According to PET-MAD-S 1.6 (machine-learned potential), Zr2Ti2Zn2GaSi (space group C222) has an excess enthalpy over a mechanical mixture of I-4m2 ZrTiZnGa and I-4m2 ZrTiZnSi of -1.451 meV atom⁻¹.